{"formula": "Sc5Co2", "sg": "C2/c", "case": "(001) surface, film 15.8 angstroms in thickness", "xc": "GGA-PBEsol", "surface energy per unit area [J m-2]": 1.52}
{"formula": "MgHgZnS3", "sg": "Imm2", "case": "(010) surface, film 6.0 angstroms in thickness", "xc": "LDA", "remark": "doubtful: it includes the strain energy of another functional's geometry", "surface energy per unit area [J m-2]": 0.65}
{"formula": "TiTaMo2", "sg": "Cmcm", "case": "(001) surface, film 9.0 angstroms in thickness", "xc": "SevenNet-0 (machine-learned potential)", "surface energy per unit area [J m-2]": 2.45}
{"formula": "MgPbSnS3", "sg": "P3m1", "case": "(11-20) surface, film 7.9 angstroms in thickness", "xc": "LDA", "remark": "doubtful: it includes the strain energy of another functional's geometry", "surface energy per unit area [J m-2]": 0.51}
{"formula": "MgLaAu2Zn2", "sg": "P-3m1", "case": "(10-10) surface, film 7.8 angstroms in thickness", "xc": "AM05", "remark": "doubtful: it includes the strain energy of another functional's geometry", "surface energy per unit area [J m-2]": 1.42}
{"formula": "MgPtAgGa", "sg": "F-43m", "case": "(110) surface, film 8.9 angstroms in thickness", "xc": "r²SCAN", "surface energy per unit area [J m-2]": 0.88}
{"formula": "MnPd4", "sg": "I4/m", "case": "(001) surface, film 7.8 angstroms in thickness", "xc": "vdW-DF-C09", "remark": "not the ground state; doubtful: it includes the strain energy of another functional's geometry", "surface energy per unit area [J m-2]": 2.13}
{"formula": "Y2Ge5", "sg": "Pmmn", "case": "(100) surface, 9.7 Å film", "xc": "vdW-DF-cx", "remark": "doubtful: it includes the strain energy of another functional's geometry", "surface energy per unit area [J m-2]": 1.23}
{"formula": "In2CuAu3Sn3", "sg": "P3m1", "case": "(11-20) surface, 4.6 Å film", "xc": "r²SCAN", "surface energy per unit area [J m-2]": 0.57}
{"formula": "BaIrO3", "sg": "P63mc", "case": "(10-10) surface, film 19.8 angstroms in thickness", "xc": "mBEEF", "remark": "doubtful: it includes the strain energy of another functional's geometry", "surface energy per unit area [J m-2]": 0.48}
{"formula": "Ti2Ag3", "sg": "P4/nmm", "case": "(110) surface, film 9.4 angstroms in thickness", "xc": "r²SCAN", "surface energy per unit area [J m-2]": 1.39}
{"formula": "rocksalt SrPo", "case": "(001) surface, film 10.1 angstroms in thickness", "xc": "r2SCAN+SOC", "surface energy per unit area [J m-2]": 0.31}
{"formula": "Pt2NiCu3", "sg": "I41/amd", "case": "(001) surface, 5.5 Å film", "xc": "r2SCAN+rVV10", "remark": "doubtful: the cells may be in different spin or electronic states, so their differences needn't come from the stated change", "surface energy per unit area [J m-2]": 2.16}
{"formula": "ScIn2N3", "sg": "Immm", "case": "(010) surface, film 9.3 angstroms in thickness", "xc": "LDA", "remark": "doubtful: it includes the strain energy of another functional's geometry", "surface energy per unit area [J m-2]": 1.10}
{"formula": "BaCa3Pd", "sg": "I4mm", "case": "(100) surface, 11.4 Å film", "xc": "r²SCAN", "surface energy per unit area [J m-2]": 0.47}
{"formula": "YSc2PtGa3Ge2", "sg": "Amm2", "case": "(010) surface, film 17.8 angstroms in thickness", "xc": "SevenNet-0 (machine-learned potential)", "surface energy per unit area [J m-2]": 0.94}
{"formula": "TlSbO4", "sg": "Cmmm", "case": "(100) surface, 13.7 Å film", "xc": "TM", "remark": "doubtful: it includes the strain energy of another functional's geometry", "surface energy per unit area [J m-2]": 1.76}
{"formula": "Mg2Ge", "sg": "P-62m", "case": "(10-10) surface, 18.5 Å film", "xc": "HSE", "remark": "doubtful: it includes the strain energy of another functional's geometry", "surface energy per unit area [J m-2]": 0.88}
{"formula": "Ca2RuSi2", "sg": "C2/m", "case": "(001) surface, 8.8 Å film", "xc": "GGA-PBEsol", "surface energy per unit area [J m-2]": 1.01}
{"formula": "TaW3", "sg": "Immm", "case": "(010) surface, film 9.0 angstroms in thickness", "xc": "GGA-PBEsol", "surface energy per unit area [J m-2]": 3.40}
{"formula": "Hf4Ru5Sn", "sg": "P4/mmm", "case": "(101) surface, film 9.5 angstroms in thickness", "xc": "r2SCAN+SOC", "remark": "doubtful: it includes the strain energy of another functional's geometry", "surface energy per unit area [J m-2]": 2.82}
{"formula": "VFePt2", "sg": "Pmmn", "case": "(100) surface, 8.6 Å film", "xc": "SevenNet-l3i5 (machine-learned potential)", "surface energy per unit area [J m-2]": 1.64}
{"formula": "Sc5Al3", "sg": "I4/mmm", "case": "(100) surface, film 4.3 angstroms in thickness", "xc": "LDA", "remark": "doubtful: it includes the strain energy of another functional's geometry", "surface energy per unit area [J m-2]": 1.35}
{"formula": "Sr2SbBr", "sg": "I41/amd", "case": "(110) surface, 9.2 Å film", "xc": "PET-OMAD-S (machine-learned potential)", "surface energy per unit area [J m-2]": 0.56}
{"formula": "MgPd3P", "sg": "P21/m", "case": "(010) surface, film 3.9 angstroms in thickness", "xc": "r2SCAN+rVV10", "surface energy per unit area [J m-2]": 1.21}
{"formula": "ScIrCoSn", "sg": "F-43m", "case": "(110) surface, 6.7 Å film", "xc": "r²SCAN", "surface energy per unit area [J m-2]": 1.63}
{"formula": "LaYGeSe", "sg": "R3m", "case": "(11-20) surface, film 6.3 angstroms in thickness", "xc": "GGA-PBEsol", "surface energy per unit area [J m-2]": 1.26}
{"formula": "AgCu6", "sg": "Immm", "case": "(110) surface, film 8.4 angstroms in thickness", "xc": "SG4", "remark": "doubtful: it includes the strain energy of another functional's geometry", "surface energy per unit area [J m-2]": 1.50}
{"formula": "TiCoNiZn", "sg": "I-4m2", "case": "(100) surface, film 7.7 angstroms in thickness", "xc": "HSE", "remark": "doubtful: it includes the strain energy of another functional's geometry", "surface energy per unit area [J m-2]": 2.36}
{"formula": "ZrCu2Ga", "sg": "Fm-3m", "case": "(110) surface, 4.3 Å film", "xc": "HSE", "remark": "doubtful: it includes the strain energy of another functional's geometry", "surface energy per unit area [J m-2]": 1.54}
{"formula": "BaAgGaGe2", "sg": "I-4m2", "case": "(100) surface, film 6.9 angstroms in thickness", "xc": "PET-MAD-S 1.6 (machine-learned potential)", "surface energy per unit area [J m-2]": 0.74}
{"formula": "Hf5Mn4Ga", "sg": "P4/mmm", "case": "(110) surface, film 8.9 angstroms in thickness", "xc": "BLYP", "remark": "doubtful: it includes the strain energy of another functional's geometry", "surface energy per unit area [J m-2]": 1.63}